Computed values

Compound, Case, Method, Remark, d_min(Mn-Ti) at the Mn solute [Å], d_min(Mn-Mo) at the Mn solute [Å], Q_Bader(Mn solute) [e], Hirshfeld magnetic moment of the Mn solute [μ_B], Volume of the Voronoi polyhedron around the Mn solute [Å^3]
Mn segregated to the coincidence interface between Mo(001) and TiN(001), "energetically preferred site, 0.79 nm² of interface per solute atom, 8:9 surface cells matched at 45°, mismatch strain of -0.7% and -0.7% taken up by TiN", DFT-r2SCAN, "an idealized interface, with no sites tried inside the TiN", 2.49, 2.58, -0.28, 2.69, 14.7